First-principles data

[DFT (PBE)] Fe1 Ru2 Si1 in Fm3̄m: net moment = 0.97 μB/atom
[r2SCAN meta-GGA] half-Heusler MnPtSn in F-43m: net moment = 1.31 μB/atom; vs experiment: saturation moment per atom 1.17 μB (ground state)